Compound	Symmetry	Case	Functional	Remark	Result
TaB	Cmcm	+3% shear strain between [100] and [010]	r2SCAN-L	-	near-Fermi-level density of states (DOS, window half-width ≈ 0.2 eV) 0.211 states/eV per atom; Fermi-surface average of vF 6.415 10⁵ m/s; E(ε) − E(0) 7.611 meV/atom; tangential stress 7.237 GPa
Y2Zn6In	P-3m1	-	r2SCAN meta-GGA	-	near-Fermi-level density of states (DOS, window half-width ≈ 0.2 eV) 0.549 states/eV per atom
rhombohedral WNi4	R-3m, no. 166	-	r2SCAN meta-GGA	doubtful	near-Fermi-level density of states (DOS, window half-width ≈ 0.2 eV) 1.211 states/eV per atom
monoclinic Pb2HgSnSe4	P2/m, no. 10	-	HSE06 hybrid DFT	-	near-Fermi-level density of states (DOS, window half-width ≈ 0.2 eV) 0.058 states/eV per atom